Formula  System  Theory  Remark  Result
transition structure for forming PtCl(CO)₂ and SiCl₄ from PtCl₂(CO)₂ and SiCl₃ by gas-phase abstraction  on the doublet potential energy surface  ωB97X-D3(BJ)  -  distance between the Pt and Cl atoms of the bond being broken 2.50 Å; Pt–Cl Mayer BO (bond being broken) 0.49; d(Si–Cl) of the forming bond 2.46 Å; Mayer bond order of the incipient Si···Cl bond 0.53
the product complex of the gas-phase abstraction PtCl2(CO)2 + H → PtCl(CO)2 + HCl  doublet  ωB97X-D3(BJ)  -  r_Pt–Cl (bond cleaved in the reaction) 3.35 Å; Mayer bond index of the Pt-Cl bond that the reaction cleaves 0.11; H–Cl separation for the bond created by the reaction 1.29 Å; Mayer bond index of the H-Cl bond that the reaction creates 0.92
gaseous PtCl2  -  PBE0-D3(BJ)  spin-orbit coupling is treated only roughly  R(Pt-Cl), central atom-ligand 2.145 Å; intrinsic atomic orbital charge on the central Pt 0.55 e; Q_Bader of the central Pt 0.61 e
gaseous PtCl(CO)⁺  singlet, cation of: carbonylchloroplatinum  ωB97X-D3(BJ)  -  Pt–Cl separation 2.166 Å; Pt–C separation 1.845 Å; C-Pt-Cl bond angle 93 °